DFT results

- ScMgSbTe (P63mc), (10-11) surface: r²SCAN+rVV10 (remark: may be polar) surface energy per unit area 0.73 J m-2
- Zn2GeSiAs4 (I-4, no. 82), (1 1 0) slab: r²SCAN surface energy per unit area 0.74 J m-2